First-principles data

Crystal; Space group; Method; Calculated E_g [eV]
Ca2Mn(BO3)2; C2/m; HSE06 hybrid DFT; 4.62